Calculated properties

Calculations on the (010) surface of ZrTiNbN3 in C2/c (4.7 Å film) with GGA-PBEsol yield a surface energy of 2.65 J m⁻².
Calculations on the (110) surface of Nb2MoNi in P4/mmm (9.1 Å film) with r²SCAN yield a surface energy of 2.35 J m⁻².
Calculations on an intermetallic YRu4Sn6(001) slab in I-42m (t_film = 9.8 Å) with MACE-MPA-0 (machine-learned potential) yield a surface energy of 1.13 J m⁻².
Calculations on the (10-10) surface of Hf6ZnSn2 in P-62m (13.2 Å film) with r2SCAN+SOC (remark: doubtful: it includes the strain energy of another functional's geometry) yield a surface energy of 1.94 J m⁻².
Calculations on the (100) facet of LaPdNiGe2 (lanthanum palladium nickel germanide) in P4/nmm (t_film = 8.4 Å) with r²SCAN yield a surface energy of 1.24 J m⁻².
Calculations on the (010) facet of BaCaO2 (barium calcium oxide) in Pnma (t_film = 9.2 Å) with r²SCAN yield a surface energy of 1.02 J m⁻².
With GGA-PBEsol, we obtain for the (111) surface of Ca6Mg2O in Fm-3m (17.5 Å film) a surface energy of 0.65 J m⁻².
With r²SCAN, we obtain for the (101) facet of Ta4CoP (tantalum cobalt phosphide) in P4/mcc (t_film = 7.7 Å) a surface energy of 2.69 J m⁻².
With MACE-MPA-0 (machine-learned potential), we obtain for the (110) surface of Ta8Au in I4/mmm (6.8 Å film) a surface energy of 2.67 J m⁻².
With MACE-MPA-0 (machine-learned potential), we obtain for an intermetallic La3CoBi(100) slab in I4/mcm (t_film = 7.4 Å) (remark: doubtful) a surface energy of 0.63 J m⁻².
Calculations on an intermetallic Pt2PdSn6(10-10) slab in P-3m1 (t_film = 7.9 Å) with GGA-PBEsol yield a surface energy of 0.87 J m⁻².
Calculations on the (100) surface of Mg3S2Se in Immm (3.7 Å film) with r²SCAN yield a surface energy of 0.68 J m⁻².
With HSE, we obtain for the (010) facet of TiW2NbO8 (titanium tungsten niobium oxide) in Cmm2 (t_film = 10.3 Å) (remark: doubtful: it includes the strain energy of another functional's geometry) a surface energy of 1.31 J m⁻².
With BEEF-vdW, we obtain for the (10-10) facet of Os2B3 (osmium boride) in P6_3/mmc (t_film = 10.1 Å) a surface energy of 2.67 J m⁻².
With r²SCAN, we obtain for a SrI2-type europium diiodide(010) slab (t_film = 14.8 Å) a surface energy of 0.22 J m⁻².
With r²SCAN, we obtain for the (010) surface of Cd4SSe3 in C2/m (9.8 Å film) a surface energy of 0.68 J m⁻².
Calculations on an intermetallic Ir3Rh3Pt(10-11) slab in R-3 (t_film = 11.2 Å) with r2SCAN+SOC (remark: doubtful: it includes the strain energy of another functional's geometry) yield a surface energy of 2.72 J m⁻².
With PET-MAD-S 1.6 (machine-learned potential), we obtain for a CSbTi2(10-10) slab in P6_3/mmc (t_film = 11.1 Å) a surface energy of 2.16 J m⁻².
Calculations on the (110) surface of MoPd2Ge3 in Pmc21 (10.0 Å film) with r2SCAN+SOC (remark: doubtful: it includes the strain energy of another functional's geometry) yield a surface energy of 1.55 J m⁻².
Calculations on the (010) surface of Sc2Ni2Si in C2/c (10.0 Å film) with GGA-PBEsol yield a surface energy of 1.85 J m⁻².
Calculations on an intermetallic WFeIr2(100) slab in I4/mmm (t_film = 5.7 Å) with r²SCAN (remark: doubtful: it includes the strain energy of another functional's geometry) yield a surface energy of 3.35 J m⁻².
With r²SCAN, we obtain for an intermetallic Mg3YSc3(0001) slab in P6_3/m (t_film = 13.1 Å) a surface energy of 1.07 J m⁻².
With PET-MAD-S 1.6 (machine-learned potential), we obtain for a zinc aluminum selenide(101) slab in I-42m (t_film = 9.7 Å) a surface energy of 0.61 J m⁻².
Calculations on an intermetallic PdIn2(010) slab in Fddd (t_film = 7.4 Å) with r²SCAN yield a surface energy of 0.80 J m⁻².